(01-12) GaF₃ with one additional GaF₃ unit, reaction Ga* + 3 F* + HCOOH(g) → GaF2(HCOO)(g) + HF(g) at the added Ga atom (originally bonded to 6 F), 2.01 nm² cell by r2SCAN+rVV10 (remark: this method missed its lab check on which materials etch) → overall reaction energy per atom removed 2.53 eV
MgF₂(s) (P42/mnm), etch reaction MgF2(s) + 2 CH3CN(g) → MgF2(CH3CN)2(g) by r2SCAN+rVV10 → overall reaction energy per atom removed 2.54 eV
fluorinated α-Al₂O₃(0001) with 10.2 F/nm², reaction Al* + 3 F* + SiCl4(g) → Al vacancy + AlF2Cl(g) + SiFCl3(g) at a top Al atom (originally bonded to 3 F and 3 O), in a rebuilt form of the surface, 1.37 nm² cell by rev-vdW-DF2//r2SCAN+rVV10 (remark: r2SCAN+rVV10 missed its lab check on which materials etch; the surface has many rebuilt forms, and lower ones may exist) → overall reaction energy per atom removed 3.84 eV
α-AlF3(01-12) at its sixfold site, reaction Al* + 3 F* + SiH4(g) → Al vacancy + AlHF2(g) + SiH3F(g) at a top Al atom (originally bonded to 6 F), 1.92 nm² cell by RPBE//r2SCAN+rVV10 (remark: r2SCAN+rVV10 missed its lab check on which materials etch) → overall reaction energy per atom removed 3.77 eV
(100) HfF₄ with one additional HfF₄ unit, reaction Hf* + 4 F* + 3 H2(g) → HfH3F(g) + 3 HF(g) at the added Hf atom (originally bonded to 6 F), 1.52 nm² cell by r2SCAN+rVV10 (remark: this method missed its lab check on which materials etch) → overall reaction energy per atom removed 9.11 eV